Computed values

Within r2SCAN+rVV10, Te-doped t-Hf0.5Zr0.5O2 (P42/nmc, 3.12% Te on cation sites) (fully relaxed, single Zr16Hf15TeO64 SQS) is found to have a mean Born effective charge on Te atoms of 5.54 e, a mean Born effective charge on Hf atoms of 5.32 e, a mean Born effective charge on Zr atoms of 5.42 e and a mean Born effective charge on O atoms of -2.69 e.